DFT results

compound	symmetry	case	measured	functional	remark	result
lithium thiogallate	No. 156	-	-	r2SCAN	-	electron density-of-states effective mass 0.24 mₑ; hole density-of-states effective mass 5.18 mₑ; minimum energy separation to the next conduction band for states near the CBM 3.86 eV; lightest principal electron mass 0.20 mₑ; effective electron mass mn* in the direction of largest mass 0.37 mₑ; magnitude of the exchange splitting of the conduction band edge 0.00 eV
Zn8FeGa3O9N3	No. 1	(120) slab	-	r2SCAN	-	γ_surf 1.11 J m-2
La3Sn2	No. 127	-	-	r2SCAN	-	formation energy per atom -0.84 eV atom⁻¹
Sc5AgHg2	No. 140	-	-	r2SCAN	-	theoretical energy band gap 0.00 eV
ErIr3B	Pm-3m	(111) surface	-	RPBE	-	ΔE_N (RPBE) -0.81 eV
ZnInGa2As3Te	No. 7	(010) slab	-	HSE06, as a correction to r²SCAN+rVV10	-	HSE06 ionisation potential (IP) 5.18 eV; HSE06 electron affinity 4.02 eV
HfAu	No. 63	-	-	r2SCAN	-	ρ_calc 15.74 g cm⁻³; energy relative to competing phases 84 meV/atom; cohesion energy 5.42 eV atom⁻¹; electronic DOS g(EF) 0.69 per eV per atom
NiZr8As4Te8	No. 160	-	-	r2SCAN	-	formation energy per atom -1.13 eV atom⁻¹
Bi16Ge3Si9O47(O2)	No. 1	-	-	HSE06	-	magnetic moment per atom 0.00 μB/atom
Tm2OS2	P21/c	-	-	r²SCAN+rVV10	-	ρ_calc 7.67 g cm⁻³; energy relative to competing phases 6 meV/atom
HgVO3	No. 2	-	-	HSE06	-	theoretical energy band gap 2.74 eV
BiMg2VO6	No. 62	-	BiMg2VO6 (Cmcm): density 5.093 g/cm³ (single crystal, calculated from X-ray cell, single-crystal X-ray diffraction)	HSE06	-	theoretical minimum direct band gap 4.69 eV; ρ_calc 5.06 g cm⁻³; energy relative to competing phases 2 meV/atom
LuScPd	No. 141	-	-	r2SCAN	-	compression modulus 89 GPa
CeTi14Sn4TcO40	P1	-	-	HSE06	-	theoretical energy band gap 2.97 eV
pyroxene NaMnGe2O6	-	-	-	HSE06	-	theoretical minimum direct band gap 2.78 eV; ρ_calc 4.52 g cm⁻³
BaSc8As4Se6	No. 63	-	-	r2SCAN	-	formation energy per atom -1.86 eV atom⁻¹
B2 PdCu	-	-	-	r2SCAN	-	ρ_calc 10.67 g cm⁻³; energy relative to competing phases -15 meV/atom; cohesion energy 4.12 eV atom⁻¹; electronic DOS g(EF) 0.55 per eV per atom
MnGe	Pnma	-	-	r2SCAN	-	formation energy per atom 0.03 eV atom⁻¹
Sc3Ni7B2	No. 65	-	-	r2SCAN	-	ρ_calc 6.54 g cm⁻³; energy relative to competing phases 62 meV/atom; cohesion energy 5.24 eV atom⁻¹; electronic DOS g(EF) 0.40 per eV per atom
cubic lutetium pyrogermanate	-	-	-	HSE06	-	theoretical minimum direct band gap 5.50 eV; ρ_calc 8.53 g cm⁻³
PdAlTe2	No. 164	-	-	r²SCAN+rVV10	-	energy relative to competing phases 147 meV/atom; electronic DOS g(EF) 0.29 per eV per atom
Y2I2Cl	No. 12	-	-	optB86b-vdW	-	magnetic moment per atom 0.00 μB/atom
ZrTi3O8	Pca21	(100) surface	-	r2SCAN	with the NH3 split	adsorption energy of NH3 at a cation site -1.60 eV
calcium arsenate	No. 167	ion: Cu, by: interstitial, directions: 1	-	r²SCAN (on a learned potential's structures, which DFT didn't relax again where its forces were small, with any size correction from that potential's own relaxations)	-	interstitial Cu migration barrier along the lowest-energy path 3.25 eV